DFT results

[PBEsol on r2SCAN+rVV10 geometries] shorted MIM capacitor with Rh(110) electrodes and a tetragonal (P42/nmc) Hf₀.₅Zr₀.₅O₂(100) dielectric, 8 cation planes thick, ordered alloy, clamped to the polar phase's lattice, pseudocubic indices, fourfold axis in the plane along the polar phase's long axis, fcc Rh strained to fit the film, abrupt single-domain model (remark: not checked against measurements; the film didn't stay uniform, so its phase and any polarization are only the starting ones): energy difference ΔE with respect to the equivalent polar-film capacitor = 62 meV per formula unit
[r2SCAN+rVV10] a shorted capacitor of monoclinic (P21/c) Hf0.5Zr0.5O2 (001) between O-ended RuO2(100) electrodes, 8 cation planes thick, ordered alloy, clamped to the polar phase's lattice, twofold axis a along the polar phase's long axis, rutile RuO2 strained to fit the film, abrupt single-domain model (remark: not checked against measurements; an energy is sensitive to spin; the reference film became distorted at an interface): energy difference ΔE with respect to the equivalent polar-film capacitor = 10 meV per formula unit, interface-and-field contribution to the energy relative to the polar capacitor = 0.43 J m⁻²
[PBEsol on r2SCAN+rVV10 geometries] ZrO₂ (tetragonal, P42/nmc, (100) orientation) between the N-terminated (111) faces of two TiN electrodes shorted together, film of 8 cation layers held to the polar phase's cell, pseudocubic indexing, 4-fold axis in-plane and aligned with the polar phase's long axis, rock-salt (B1) TiN in-plane strained to the film, abrupt, single domain (remark: not checked against measurements; an electrode reconstructed; an electrode reconstructed in the reference capacitor): energy difference ΔE with respect to the equivalent polar-film capacitor = 87 meV per formula unit, interface-and-field contribution to the energy relative to the polar capacitor = 0.49 J m⁻²